Simulation summary

Within r²SCAN+rVV10, TlRb₂NaI₆ [R-3] (remark: doubtful) is found to have a directional harmonic mean hole mass ⟨1/m_h*⟩⁻¹ of 1.303 m₀. Within PET-OMAD-S (machine-learned potential), Cd₃SrS₄ [P4/mmm] is found to have a bulk modulus of 64 GPa.